Simulation summary

Formula, Space group, System, Method, Result, lab value
InAsSe, C2/m, -, r²SCAN+rVV10, ρ_calc 5.75 g/cc; formation energy ΔEcp relative to the most competing phases 69 meV per atom; E_coh per atom 3.19 eV per atom; D(EF) 0.06 per eV per atom, -
Ta3SiTe6, Pnma, -, r²SCAN+D4, ρ_calc 8.42 g/cc; formation energy ΔEcp relative to the most competing phases -1 meV per atom; D(EF) 0.37 per eV per atom, -
Rb16Fe15VF48, Fmmm, -, r²SCAN+U, ρ_calc 4.51 g/cc; formation energy ΔEcp relative to the most competing phases 2 meV per atom, -
InAl3As4, P-43m, -, r2SCAN, ρ_calc 4.27 g/cc; formation energy ΔEcp relative to the most competing phases 11 meV per atom; E_coh per atom 3.63 eV per atom, -
BiAsO4, I41/amd, -, r2SCAN, ρ_calc 6.76 g/cc; formation energy ΔEcp relative to the most competing phases 17 meV per atom; E_coh per atom 4.16 eV per atom, "BiAsO4 (monoclinic, P21/c): density 7.14 g/cm³ (298 K)"
PdCrTiO6, P42nm, -, r²SCAN+U, ρ_calc 5.48 g/cc; formation energy ΔEcp relative to the most competing phases 36 meV per atom, -
Ti2CoNi, P4/mmm, -, r2SCAN, ρ_calc 6.63 g/cc; formation energy ΔEcp relative to the most competing phases 39 meV per atom; E_coh per atom 5.05 eV per atom; D(EF) 0.87 per eV per atom, -
NaCrO(AsO4), C2/c, -, r2SCAN, ρ_calc 4.21 g/cc; formation energy ΔEcp relative to the most competing phases 3 meV per atom; E_coh per atom 4.57 eV per atom; D(EF) 0.08 per eV per atom, -
CeAu4Zn2, I4/mmm, -, r2SCAN, ρ_calc 13.41 g/cc; formation energy ΔEcp relative to the most competing phases -15 meV per atom; E_coh per atom 3.49 eV per atom; D(EF) 0.46 per eV per atom, -
Pd2Ge, I4/mmm, -, r2SCAN, ρ_calc 9.61 g/cc; formation energy ΔEcp relative to the most competing phases 79 meV per atom; E_coh per atom 4.47 eV per atom; D(EF) 0.29 per eV per atom, "Pd2Ge (Fe2P type, P-62m): density 10.69 g/cm³ (X-ray density)"
Ag2CdSiTe2Se2, P1, -, r²SCAN+rVV10, ρ_calc 5.72 g/cc; formation energy ΔEcp relative to the most competing phases 56 meV per atom; E_coh per atom 3.16 eV per atom, -
In4Se3S2, P3m1, -, r²SCAN+rVV10, ρ_calc 5.19 g/cc; formation energy ΔEcp relative to the most competing phases 16 meV per atom; E_coh per atom 3.45 eV per atom, -
BaSr3Ti4O12, P4/mmm, -, r2SCAN, ρ_calc 5.36 g/cc; formation energy ΔEcp relative to the most competing phases 4 meV per atom; E_coh per atom 6.44 eV per atom, -
La3TiO, Pm-3m, -, r²SCAN+rVV10, ρ_calc 6.19 g/cc; formation energy ΔEcp relative to the most competing phases 132 meV per atom; E_coh per atom 5.21 eV per atom; D(EF) 0.71 per eV per atom, -
NeEr9Ni18Al27, P6/mmm, no spin, r2SCAN, ρ_calc 6.55 g/cc; D(EF) 0.318 per eV per atom, -
NiSn, Pmmn, -, r2SCAN, ρ_calc 8.89 g/cc; formation energy ΔEcp relative to the most competing phases 214 meV per atom; E_coh per atom 3.95 eV per atom; D(EF) 0.37 per eV per atom, -
Ni25Si9, P-3, -, r2SCAN, ρ_calc 7.90 g/cc; formation energy ΔEcp relative to the most competing phases 12 meV per atom; E_coh per atom 5.10 eV per atom; D(EF) 0.56 per eV per atom, -
Mg8B56O, Pmm2, spin-unpolarized, r2SCAN, ρ_calc 2.64 g/cc; E_coh per atom 5.78 eV per atom, -
Ca7Ti8SnO24, Cm, no spin, HSE06, ρ_calc 4.28 g/cc, -
Cs3Cu4Mn(SO4)8, P1, -, r²SCAN+U, ρ_calc 3.47 g/cc, -
Sc5TeSe4, Immm, -, r2SCAN, ρ_calc 5.19 g/cc; formation energy ΔEcp relative to the most competing phases 74 meV per atom; E_coh per atom 4.92 eV per atom; D(EF) 0.64 per eV per atom, -
WAl4, Cm, -, r2SCAN, ρ_calc 6.13 g/cc; formation energy ΔEcp relative to the most competing phases 35 meV per atom; E_coh per atom 4.63 eV per atom; D(EF) 0.33 per eV per atom, density 6.04 g/cm³ (X-ray)
LiNbO3-type LiReO3, -, -, r²SCAN+rVV10, ρ_calc 8.08 g/cc; formation energy ΔEcp relative to the most competing phases 51 meV per atom; E_coh per atom 5.53 eV per atom; D(EF) 0.41 per eV per atom, -
TlNi2Se2, I4/mmm, -, r2SCAN, ρ_calc 7.88 g/cc; formation energy ΔEcp relative to the most competing phases 39 meV per atom; E_coh per atom 3.60 eV per atom; D(EF) 0.51 per eV per atom, -